Task: estimate the PBEsol result for Mo2CrNbN4 (P-3m1).
Answer: K0 363 GPa

Task: estimate the SevenNet-0+D3(BJ) (machine-learned potential) result for C8H16N2O8S2 (P-1) (under an applied pressure of 6 GPa) (remark: without LO-TO splitting).
Answer: maximum zone-center phonon frequency (no LO-TO splitting) 3273 cm^-1